DFT results

r2SCAN on HSE06 geometries run on HfO2 (Pca21), Si on Hf's site next to interstitial O, charge -1, spin 1/2, about C1 symmetry, nucleus: Hf with 8 O at 2.08 to 2.36 Å, 2.13 Å from the atom with the most spin (remark: this charge is never the stable one; the electron may be partly the host's own; the isotropic part lacks core polarization) finished: A_iso(¹⁷⁷Hf) = -18.1 MHz, dipolar ¹⁷⁷Hf hyperfine coupling constant T (A∥ = a_iso + 2T) = -0.63 MHz